Crystal; Space group; Method; Bulk modulus [GPa]
rhombohedral InYSe₂; #166; r2SCAN; 41